Simulation summary

DFT (PBEsol) gives SnSi2O6 (No. 5) (under biaxial strain of -0.75% in the (001) plane) an a-axis lattice constant of 9.113 Å, a cell length b of 4.829 Å, a lattice constant c of 5.701 Å, a volumetric mass density of 3.586 g cm⁻³, an average nearest-neighbor distance of 1.669 Å and a shortest O nearest-neighbour distance of 1.631 Å. DFT (PBEsol) predicts that ScTaMn4 (No. 187) (under biaxial strain of +2.4% in the (0001) plane) has an a-axis lattice constant of 4.887 Å, a lattice constant c of 7.681 Å, a volumetric mass density of 9.318 g cm⁻³, an average nearest-neighbor distance of 2.503 Å, a shortest Sc nearest-neighbour distance of 2.767 Å and a maximum distance from Sc to its first-shell neighbors of 2.977 Å. r2SCAN meta-GGA gives MgCdZn4O6 (No. 10) (under biaxial strain of +1.6% in the (001) plane) an a-axis lattice constant of 5.443 Å, a cell length b of 3.117 Å, a lattice constant c of 7.424 Å, a volumetric mass density of 6.515 g cm⁻³, an average nearest-neighbor distance of 2.149 Å and a shortest Mg nearest-neighbour distance of 2.171 Å. DFT (PBEsol) gives Fe4Ni (No. 69) (under biaxial strain of +2% in the (001) plane) an a-axis lattice constant of 2.887 Å, a cell length b of 3.988 Å, a lattice constant c of 19.27 Å, a volumetric mass density of 8.446 g cm⁻³, an average nearest-neighbor distance of 2.404 Å and a shortest Fe nearest-neighbour distance of 2.400 Å. DFT (PBEsol) gives PdCoOS (R3m) (+1% biaxial strain in the (11-20) plane) an a-axis lattice constant of 3.031 Å, a lattice constant c of 19.26 Å, a volumetric mass density of 7.010 g cm⁻³, an average nearest-neighbor distance of 2.026 Å, a shortest O nearest-neighbour distance of 1.994 Å and a maximum distance from O to its first-shell neighbors of 2.016 Å. DFT (PBEsol) gives NbTi3O8 (No. 12) (under biaxial strain of -2.4% in the (001) plane) an a-axis lattice constant of 9.090 Å, a cell length b of 5.782 Å, a lattice constant c of 4.795 Å, a volumetric mass density of 4.803 g cm⁻³, an average nearest-neighbor distance of 1.950 Å and a shortest Nb nearest-neighbour distance of 1.978 Å. DFT (PBEsol) gives Cu3TaAs2I2 (Cmm2) (-1.5% biaxial strain in the (010) plane) an a-axis lattice constant of 7.950 Å, a cell length b of 8.250 Å, a lattice constant c of 5.712 Å, a volumetric mass density of 6.872 g cm⁻³, an average nearest-neighbor distance of 2.437 Å and a shortest Cu nearest-neighbour distance of 2.364 Å. DFT (PBEsol) gives CaCu5-type LaCo5 (under 12 GPa) an a-axis lattice constant of 4.785 Å, a lattice constant c of 3.880 Å, a volumetric mass density of 9.359 g cm⁻³, an average nearest-neighbor distance of 2.445 Å, a shortest Co nearest-neighbour distance of 2.382 Å and a maximum distance from Co to its first-shell neighbors of 2.392 Å. Experimentally, LaCo5 (P6/mmm) at ambient pressure has a = 5.105, c = 3.966 Å and a density of 8.03 g/cm³ (X-ray density). DFT-LDA predicts that BaSrZr2O6 (No. 38) has an a-axis lattice constant of 8.241 Å, a cell length b of 5.830 Å, a lattice constant c of 5.852 Å, a volumetric mass density of 5.946 g cm⁻³, an average nearest-neighbor distance of 2.184 Å and a shortest Zr nearest-neighbour distance of 2.039 Å. PBE+D3(BJ) predicts that NbMoS3Se (No. 156) (under biaxial strain of +3.6% in the (0001) plane) has an a-axis lattice constant of 3.368 Å, a lattice constant c of 12.03 Å, a volumetric mass density of 5.116 g cm⁻³, an average nearest-neighbor distance of 2.481 Å, a shortest Nb nearest-neighbour distance of 2.462 Å and a maximum distance from Nb to its first-shell neighbors of 2.601 Å. DFT (PBE) gives GeSiO4 (P-421m) an a-axis lattice constant of 4.356 Å, a lattice constant c of 5.606 Å, a volumetric mass density of 5.142 g cm⁻³ and an average nearest-neighbor distance of 1.803 Å. DFT (PBEsol) gives InGaAsSb (Pm) (-3% biaxial strain in the (010) plane) an a-axis lattice constant of 7.249 Å, a cell length b of 4.421 Å, a lattice constant c of 10.26 Å, a volumetric mass density of 5.779 g cm⁻³, an average nearest-neighbor distance of 2.523 Å and a shortest As nearest-neighbour distance of 2.414 Å.